Relaxed structures from a DFT study of Re on Si's site at the 30° Shockley partial in Si (Fd-3m)

They can include metastable forms and reference structures, such as a clean host or a free molecule. Learned potentials proposed many of the starting structures, and made any amorphous part.

The defect in the dipole's cell (ReSi575, net moment 1 μB), relaxed in r2SCAN:
576
Lattice="20.5541 -18.8822 0.9265 19.5229 18.8822 -0.7957 0 0 15.3992" pbc="T T T"
Si 11.991 9.042 -0.326
Si 27.58 9.788 -0.277
Si 16.5 5.891 -0.157
Si 25.389 6.659 -0.171
Si 25.366 9.007 -0.184
Si 14.225 9.841 -0.225
Si 14.242 12.22 -0.224
Si 16.552 3.534 -0.084
Si 23.23 3.526 -0.062
Si 23.176 5.879 -0.12
Si 18.725 6.672 -0.125
Si 18.705 9.03 -0.148
Si 20.931 9.806 -0.138
Si 20.938 12.163 -0.115
Si 23.16 12.944 -0.137
Si 16.493 12.968 -0.134
Si 16.548 15.326 -0.068
Si 23.193 15.301 -0.074
Si 21.02 2.741 -0.04
Si 18.794 16.111 -0.032
Si 12.379 -0.415 0.141
Si 18.914 -0.398 0.087
Si 14.55 0.389 0.07
Si 21.12 0.386 0.071
Si 12.421 -2.785 0.266
Si 25.747 -2.746 0.266
Si 28.092 -6.642 0.403
Si 10.289 -6.046 0.434
Si 10.284 -3.736 0.435
Si 30.337 -3.41 0.446
Si 8.055 -6.755 0.549
Si 30.322 -5.809 0.498
Si 5.879 -2.781 0.665
Si 32.605 -2.695 0.804
Si 5.953 -0.398 0.84
Si 3.789 0.408 0.928
Si 39.536 -0.402 1.045
Si 37.341 0.405 1.09
Si 32.802 -0.359 1.244
Si 4.067 2.762 1.159
Si 6.335 3.53 1.241
Si 6.378 5.896 1.317
Si 33.1 3.608 1.446
Si 33.128 5.943 1.482
Si 8.627 6.653 1.516
Si 30.895 2.842 1.646
Si 28.718 6.655 1.58
Si 28.698 9.007 1.616
Si 10.874 9.851 1.572
Si 9.185 -0.63 1.716
Si 10.952 2.694 1.679
Si 13.136 5.884 1.676
Si 15.367 6.676 1.748
Si 15.354 9.04 1.713
Si 13.175 3.519 1.762
Si 26.518 3.556 1.841
Si 19.842 5.885 1.812
Si 26.502 5.899 1.755
Si 22.061 6.663 1.805
Si 22.038 9.016 1.786
Si 17.589 9.814 1.774
Si 24.257 9.792 1.75
Si 24.254 12.142 1.772
Si 17.605 12.173 1.793
Si 19.837 12.953 1.818
Si 17.68 2.747 1.867
Si 24.329 2.745 1.879
Si 19.898 3.53 1.875
Si 19.887 15.311 1.884
Si 22.114 16.103 1.874
Si 15.597 -0.4 2.045
Si 22.245 -0.401 2.006
Si 28.799 -0.378 1.997
Si 11.245 0.365 2.037
Si 17.802 0.393 2.01
Si 24.437 0.394 1.992
Si 17.966 -16.114 2.094
Si 20.192 -15.319 2.075
Si 20.241 -12.962 2.149
Si 20.174 -3.537 2.118
Si 15.723 -2.756 2.131
Si 22.391 -2.753 2.127
Si 15.817 -12.159 2.208
Si 22.471 -12.178 2.167
Si 15.819 -9.812 2.232
Si 22.487 -9.818 2.197
Si 18.035 -9.028 2.193
Si 24.719 -9.039 2.245
Si 18.013 -6.675 2.181
Si 24.706 -6.677 2.225
Si 13.568 -5.913 2.243
Si 20.23 -5.891 2.172
Si 13.526 -3.558 2.193
Si 26.896 -3.526 2.228
Si 11.385 -9.078 2.349
Si 26.937 -5.888 2.303
Si 9.17 -2.892 2.326
Si 29.119 -2.703 2.309
Si 30.877 0.593 2.274
Si 29.2 -9.845 2.399
Si 11.373 -6.738 2.371
Si 31.447 -6.646 2.453
Si 6.946 -5.972 2.492
Si 6.962 -3.63 2.54
Si 33.699 -5.899 2.638
Si 33.75 -3.538 2.701
Si 7.253 0.359 2.694
Si 36.014 -2.77 2.799
Si 2.721 -0.409 2.844
Si 0.532 0.399 2.886
Si 36.287 -0.416 3.011
Si 34.124 0.391 3.073
Si 7.479 2.702 3.148
Si 34.202 2.764 3.305
Si 32.027 6.712 3.426
Si 9.748 3.432 3.535
Si 29.784 3.706 3.526
Si 9.752 5.825 3.475
Si 29.79 6.012 3.54
Si 11.991 9.033 3.525
Si 11.987 6.652 3.574
Si 14.234 9.806 3.632
Si 27.588 9.789 3.569
Si 14.26 12.167 3.641
Si 14.319 2.74 3.731
Si 27.647 2.766 3.746
Si 16.492 5.895 3.698
Si 23.181 5.884 3.732
Si 18.722 6.671 3.731
Si 25.392 6.676 3.686
Si 18.704 9.03 3.708
Si 25.368 9.023 3.67
Si 20.931 9.807 3.715
Si 20.943 12.165 3.737
Si 23.168 12.946 3.714
Si 16.498 12.951 3.724
Si 21.02 2.745 3.817
Si 16.544 3.534 3.771
Si 23.226 3.532 3.8
Si 16.556 15.309 3.793
Si 23.214 15.304 3.775
Si 18.794 16.104 3.825
Si 18.946 -0.394 3.934
Si 25.519 -0.399 3.946
Si 21.146 0.392 3.926
Si 27.692 0.401 3.901
Si 21.278 -16.117 3.99
Si 16.885 -15.313 4.04
Si 23.52 -15.323 4.018
Si 19.054 -2.749 4.033
Si 12.226 -0.43 4.048
Si 14.44 0.388 3.953
Si 16.919 -12.958 4.11
Si 23.577 -12.964 4.094
Si 19.138 -12.172 4.083
Si 19.145 -9.815 4.114
Si 21.368 -9.033 4.119
Si 21.348 -6.676 4.106
Si 16.901 -5.893 4.107
Si 23.573 -5.898 4.135
Si 16.846 -3.54 4.056
Si 23.52 -3.541 4.073
Si 12.415 -2.778 4.124
Si 25.739 -2.747 4.117
Si 25.819 -12.188 4.16
Si 12.508 -9.84 4.246
Si 25.843 -9.82 4.183
Si 14.712 -9.031 4.166
Si 14.691 -6.682 4.157
Si 28.083 -9.039 4.299
Si 28.089 -6.66 4.252
Si 10.245 -5.923 4.292
Si 30.327 -5.841 4.346
Si 10.225 -3.561 4.299
Si 30.339 -3.454 4.285
Si 8.049 -6.744 4.398
Si 5.921 -2.807 4.513
Si 32.631 -2.747 4.619
Si 6.13 -0.441 4.635
Si 3.921 0.385 4.739
Si 30.938 0.59 4.728
Si 39.512 -0.41 4.93
Si 33.002 -0.419 4.953
Si 37.329 0.395 4.981
Si 4.087 2.75 4.997
Si 6.349 3.516 5.074
Si 33.141 3.607 5.249
Si 6.385 5.886 5.159
Si 30.944 2.852 5.338
Si 33.144 5.944 5.324
Si 8.63 6.645 5.362
Si 10.873 9.841 5.424
Si 10.922 2.681 5.546
Si 13.125 5.877 5.534
Si 28.692 6.728 5.495
Si 28.687 9.058 5.5
Si 13.157 3.506 5.618
Si 26.501 5.896 5.608
Si 15.359 6.67 5.61
Si 15.351 9.036 5.582
Si 22.039 9.016 5.639
Si 17.586 9.814 5.632
Si 24.257 9.794 5.607
Si 24.251 12.141 5.63
Si 28.996 -0.359 5.744
Si 24.349 2.744 5.731
Si 17.685 2.751 5.717
Si 19.902 3.531 5.731
Si 26.549 3.543 5.673
Si 19.846 5.886 5.664
Si 22.066 6.664 5.658
Si 17.604 12.176 5.655
Si 19.839 12.953 5.672
Si 19.891 15.311 5.737
Si 22.122 16.104 5.72
Si 17.825 0.397 5.839
Si 17.957 -16.119 5.947
Si 20.184 -15.318 5.93
Si 15.63 -0.399 5.854
Si 22.251 -0.399 5.877
Si 24.45 0.392 5.869
Si 20.237 -12.961 6.001
Si 15.828 -12.155 6.047
Si 22.467 -12.174 6.019
Si 22.486 -9.814 6.048
Si 18.039 -9.025 6.044
Si 18.013 -6.672 6.035
Si 20.23 -5.89 6.025
Si 13.534 -3.558 6.043
Si 20.174 -3.535 5.971
Si 15.73 -2.754 5.974
Si 22.39 -2.753 5.981
Si 11.088 0.346 5.988
Si 15.824 -9.807 6.08
Si 24.72 -9.034 6.096
Si 24.712 -6.671 6.074
Si 13.576 -5.911 6.088
Si 26.946 -5.881 6.148
Si 26.913 -3.513 6.07
Si 29.149 -2.697 6.137
Si 29.2 -9.854 6.249
Si 11.39 -9.074 6.176
Si 11.38 -6.737 6.174
Si 31.443 -6.661 6.309
Si 9.144 -2.882 6.306
Si 6.946 -5.987 6.358
Si 6.948 -3.643 6.425
Si 33.7 -5.93 6.482
Si 33.751 -3.58 6.533
Si 36.003 -2.778 6.647
Si 7.09 0.389 6.649
Si 2.773 -0.408 6.654
Si 0.578 0.397 6.713
Si 36.207 -0.416 6.883
Si 34.019 0.388 6.916
Si 9.14 -0.628 6.96
Si 7.448 2.721 7.02
Si 34.164 2.744 7.145
Si 29.852 3.591 7.303
Si 9.745 5.834 7.332
Si 32.036 6.713 7.27
Si 9.732 3.444 7.393
Si 29.83 5.929 7.374
Si 11.982 6.659 7.43
Si 11.988 9.043 7.383
Si 16.498 5.894 7.55
Si 25.395 6.665 7.541
Si 25.368 9.012 7.523
Si 14.227 9.829 7.496
Si 27.585 9.783 7.457
Si 14.246 12.202 7.516
Si 14.33 2.739 7.577
Si 27.685 2.76 7.587
Si 16.549 3.537 7.62
Si 23.182 5.879 7.588
Si 18.725 6.673 7.581
Si 18.705 9.03 7.561
Si 20.931 9.807 7.567
Si 20.938 12.164 7.591
Si 23.16 12.945 7.569
Si 16.491 12.971 7.582
Si 23.193 15.302 7.632
Si 27.886 0.413 7.708
Si 21.031 2.742 7.669
Si 23.244 3.527 7.654
Si 16.543 15.335 7.656
Si 18.794 16.11 7.676
Si 21.297 -16.118 7.829
Si 12.376 -0.414 7.843
Si 18.922 -0.394 7.794
Si 25.66 -0.389 7.763
Si 14.547 0.39 7.772
Si 21.132 0.388 7.784
Si 16.858 -15.32 7.89
Si 23.535 -15.326 7.856
Si 23.582 -12.966 7.937
Si 19.132 -12.175 7.934
Si 16.842 -3.536 7.909
Si 23.534 -3.532 7.92
Si 19.051 -2.749 7.886
Si 16.909 -12.963 7.958
Si 25.823 -12.195 8.005
Si 19.145 -9.817 7.964
Si 25.843 -9.826 8.031
Si 14.711 -9.036 8.017
Si 21.37 -9.031 7.97
Si 14.685 -6.686 8.011
Si 21.355 -6.673 7.955
Si 16.894 -5.891 7.96
Si 23.582 -5.891 7.984
Si 12.421 -2.784 7.968
Si 25.76 -2.743 7.961
Si 12.5 -9.824 8.097
Si 28.08 -9.044 8.147
Si 28.081 -6.667 8.102
Si 10.29 -6.045 8.138
Si 10.284 -3.735 8.137
Si 30.314 -3.464 8.132
Si 30.313 -5.845 8.196
Si 8.057 -6.759 8.265
Si 5.88 -2.785 8.369
Si 32.606 -2.812 8.429
Si 5.951 -0.401 8.546
Si 3.787 0.406 8.636
Si 32.875 -0.501 8.742
Si 39.541 -0.405 8.765
Si 37.347 0.402 8.808
Si 4.066 2.762 8.86
Si 6.334 3.531 8.942
Si 6.378 5.898 9.019
Si 33.118 3.587 9.107
Si 30.88 2.775 9.221
Si 33.123 5.933 9.185
Si 8.627 6.656 9.219
Si 10.872 9.863 9.281
Si 9.185 -0.63 9.417
Si 10.95 2.694 9.381
Si 13.135 5.886 9.38
Si 28.747 6.629 9.363
Si 15.353 9.042 9.432
Si 28.712 8.988 9.358
Si 13.172 3.52 9.464
Si 26.59 3.543 9.525
Si 19.844 5.883 9.514
Si 26.523 5.887 9.455
Si 15.365 6.677 9.458
Si 22.063 6.662 9.508
Si 22.04 9.015 9.489
Si 17.586 9.819 9.48
Si 24.258 9.792 9.456
Si 24.256 12.141 9.475
Si 17.601 12.18 9.505
Si 19.834 12.957 9.524
Si 17.681 2.746 9.567
Si 24.383 2.742 9.579
Si 19.9 3.528 9.577
Si 19.882 15.314 9.593
Si 22.111 16.106 9.579
Si 15.595 -0.401 9.745
Si 22.298 -0.397 9.701
Si 28.907 -0.384 9.719
Si 11.243 0.366 9.738
Si 17.8 0.392 9.71
Si 24.515 0.39 9.679
Si 31.019 0.536 9.687
Si 17.984 -16.117 9.77
Si 20.205 -15.314 9.768
Si 20.242 -12.958 9.847
Si 20.183 -3.533 9.819
Si 15.723 -2.756 9.831
Si 22.404 -2.75 9.828
Si 15.817 -12.175 9.9
Si 22.472 -12.176 9.866
Si 15.82 -9.821 9.931
Si 22.487 -9.816 9.897
Si 18.036 -9.031 9.893
Si 24.719 -9.037 9.945
Si 18.016 -6.676 9.882
Si 24.708 -6.675 9.925
Si 13.57 -5.914 9.945
Si 20.234 -5.889 9.873
Si 13.526 -3.559 9.894
Si 26.903 -3.527 9.922
Si 26.939 -5.888 10.001
Si 9.17 -2.891 10.028
Si 29.127 -2.715 10.002
Si 29.2 -9.84 10.105
Si 11.392 -9.081 10.054
Si 11.376 -6.741 10.073
Si 31.439 -6.63 10.169
Si 6.948 -5.973 10.202
Si 6.963 -3.631 10.245
Si 33.682 -5.856 10.358
Si 33.7 -3.475 10.424
Si 7.255 0.361 10.395
Si 35.972 -2.71 10.498
Si 2.713 -0.407 10.555
Si 0.522 0.403 10.603
Si 36.212 -0.332 10.732
Si 33.97 0.358 10.665
Si 7.479 2.704 10.849
Si 34.285 2.864 10.976
Si 32.037 6.691 11.138
Si 9.748 3.436 11.236
Si 9.753 5.83 11.176
Si 11.99 9.043 11.229
Si 29.958 3.467 11.28
Si 29.864 5.835 11.285
Si 11.987 6.659 11.277
Si 14.225 9.835 11.341
Si 27.594 9.78 11.289
Si 14.318 2.738 11.43
Si 27.717 2.751 11.445
Si 16.493 5.889 11.398
Si 23.187 5.877 11.429
Si 18.72 6.67 11.429
Si 25.402 6.661 11.384
Si 18.704 9.028 11.406
Si 25.374 9.011 11.369
Si 20.931 9.808 11.414
Si 14.24 12.21 11.355
Si 20.944 12.166 11.437
Si 23.168 12.947 11.414
Si 16.482 12.983 11.421
Re 32.066 1.934 11.484
Si 21.033 2.741 11.509
Si 16.543 3.53 11.469
Si 23.244 3.524 11.489
Si 23.215 15.305 11.474
Si 16.525 15.351 11.489
Si 18.776 16.114 11.526
Si 18.955 -0.397 11.624
Si 25.593 -0.394 11.649
Si 21.16 0.387 11.609
Si 27.784 0.415 11.619
Si 21.276 -16.113 11.692
Si 16.967 -15.299 11.747
Si 23.52 -15.319 11.719
Si 19.055 -2.752 11.731
Si 12.225 -0.432 11.747
Si 14.437 0.386 11.651
Si 23.578 -12.959 11.795
Si 16.917 -12.946 11.816
Si 19.142 -12.167 11.784
Si 19.147 -9.811 11.816
Si 21.373 -9.028 11.82
Si 21.355 -6.671 11.807
Si 16.9 -5.898 11.807
Si 23.582 -5.888 11.837
Si 16.847 -3.544 11.755
Si 23.537 -3.533 11.776
Si 12.415 -2.78 11.824
Si 25.764 -2.738 11.819
Si 25.82 -12.181 11.861
Si 12.509 -9.858 11.947
Si 25.846 -9.811 11.884
Si 14.711 -9.045 11.868
Si 14.691 -6.693 11.857
Si 28.084 -9.023 12.002
Si 28.091 -6.638 11.957
Si 10.246 -5.926 11.993
Si 10.226 -3.564 11.999
Si 30.324 -3.399 11.995
Si 8.053 -6.75 12.107
Si 30.319 -5.799 12.059
Si 5.92 -2.801 12.211
Si 32.545 -2.525 12.293
Si 6.132 -0.436 12.333
Si 3.925 0.39 12.439
Si 39.467 -0.4 12.637
Si 32.769 -0.11 12.631
Si 37.27 0.42 12.714
Si 4.086 2.755 12.699
Si 6.349 3.522 12.774
Si 6.388 5.892 12.859
Si 33.114 3.573 12.975
Si 33.121 5.901 13.037
Si 8.633 6.655 13.062
Si 10.874 9.863 13.125
Si 10.923 2.68 13.245
Si 13.126 5.875 13.231
Si 28.726 6.647 13.188
Si 28.705 9 13.196
Si 30.533 1.837 13.267
Si 13.159 3.505 13.316
Si 26.511 5.875 13.303
Si 15.359 6.67 13.305
Si 15.351 9.037 13.273
Si 22.039 9.013 13.334
Si 17.585 9.819 13.322
Si 24.256 9.789 13.301
Si 24.252 12.138 13.326
Si 17.602 12.182 13.34
Si 17.685 2.745 13.41
Si 24.357 2.74 13.421
Si 19.902 3.527 13.42
Si 26.564 3.525 13.364
Si 19.846 5.882 13.359
Si 22.065 6.661 13.35
Si 19.837 12.957 13.366
Si 19.888 15.315 13.429
Si 22.119 16.106 13.415
Si 15.63 -0.403 13.549
Si 17.826 0.392 13.529
Si 24.446 0.387 13.545
Si 20.193 -15.309 13.637
Si 22.248 -0.403 13.561
Si 29.03 -0.111 13.585
Si 17.965 -16.107 13.687
Si 20.241 -12.951 13.704
Si 22.473 -12.162 13.719
Si 22.497 -9.799 13.748
Si 18.032 -9.033 13.746
Si 18.01 -6.679 13.735
Si 20.227 -5.893 13.725
Si 13.532 -3.564 13.741
Si 20.173 -3.538 13.669
Si 15.729 -2.758 13.672
Si 22.389 -2.755 13.677
Si 11.09 0.347 13.687
Si 15.809 -12.179 13.759
Si 15.817 -9.826 13.783
Si 24.734 -9.009 13.796
Si 24.736 -6.637 13.777
Si 13.574 -5.919 13.786
Si 26.968 -3.427 13.781
Si 29.203 -9.841 13.949
Si 11.39 -9.086 13.874
Si 11.379 -6.747 13.872
Si 26.976 -5.819 13.853
Si 29.22 -2.533 13.859
Si 31.44 -6.631 14.009
Si 9.144 -2.881 14.004
Si 6.942 -5.976 14.052
Si 6.946 -3.635 14.121
Si 33.67 -5.82 14.172
Si 33.691 -3.423 14.222
Si 2.769 -0.405 14.345
Si 7.094 0.391 14.346
Si 35.975 -2.738 14.352
Si 0.573 0.401 14.403
Si 36.102 -0.378 14.606
Si 9.143 -0.627 14.658
Si 33.881 0.449 14.684
Si 7.45 2.723 14.718
Si 34.145 2.788 14.889
Si 29.847 3.384 15.029
Si 9.747 5.835 15.028
Si 29.851 5.789 15.047
Si 32.019 6.691 14.971
Si 9.734 3.445 15.091
Si 11.985 6.659 15.125
Si 14.332 2.737 15.274
Si 27.615 2.762 15.332
Si 27.722 0.42 15.447
Si 21.295 -16.115 15.537
Si 25.551 -0.406 15.487
Si 16.848 -15.306 15.613
Si 23.534 -15.322 15.558
Si 23.584 -12.961 15.637
Si 19.132 -12.172 15.637
Si 16.837 -3.541 15.607
Si 23.525 -3.54 15.62
Si 19.045 -2.752 15.583
Si 16.909 -12.956 15.669
Si 25.826 -12.187 15.703
Si 19.145 -9.816 15.665
Si 25.849 -9.816 15.729
Si 14.699 -9.049 15.716
Si 21.369 -9.032 15.67
Si 14.678 -6.696 15.709
Si 21.352 -6.676 15.654
Si 16.888 -5.897 15.658
Si 23.577 -5.894 15.684
Si 12.484 -9.842 15.798
Si 28.085 -9.027 15.846
